Calculated properties

Compound & Space group & Case & Functional & Calculated electronic band gap [eV] & experimental value \\
\hline
SrLaGaO4 & I4mm & +1% uniaxial strain along [110] & WC & 3.31 & - \\
HfSSe & - & sheet & HSE06@PBE & 1.51 & - \\
SrMg$_{2}$N$_{2}$ & P$\bar{3}$m1 & - & PBEsol & 1.67 & - \\
Ta$_{3}$CN$_{2}$ & Amm2 & ε_[100] = +0.8%, uniaxial & PBEsol & 0.00 & - \\
SnSi$_{4}$ & Cm & - & r2SCAN & 0.45 & - \\
PbCaTi2O6 & R3m & - & PBE & 2.47 & - \\
InAl$_{4}$P$_{2}$As$_{3}$ & R3m & ε_[0001] = +1%, uniaxial & PBE+D3(BJ) & 0.81 & - \\
Ga$_{7}$P$_{4}$As$_{2}$Sb & R3m & ε_[0001] = -1.5%, uniaxial & PBEsol & 0.00 & - \\
YScAlN$_{3}$ & P3m1 & - & HSE06 & 1.38 & - \\
CdSnGe2O7 & C2 & +2% uniaxial strain along [100], other dimensions held & HSE06@PBE & 3.50 & - \\
CaSrNF & R3m & +1% isotropic strain within the (0001) plane & GW (G₀W₀@PBE) & 2.89 & - \\
InGaAs$_{2}$ & P3m1 & - & PBE0 & 1.06 & Ga0.5In0.5As (alloy, F-43m): band gap = 0.81 eV \\
AlB3N4 & Pmm2 & at 1.5 GPa & PBE+D3(BJ) & 2.10 & - \\
GeBiSb$_{3}$S$_{7}$ & P3m1 & - & HSE06@PBE & 0.86 & - \\
palladium (Pd) & Fm$\bar{3}$m & ε_[111] = +0.5%, uniaxial & RPBE & 0.00 & unstrained Pd (Fm-3m): band gap = 0 eV (a metal, no gap) \\
ferroelectric sodium nitrite & - & ε_[001] = -1.6%, uniaxial & HSE06@PBE & 4.41 & unstrained NaNO2 (Imm2): optical gap = 3.14 eV (293 K) \\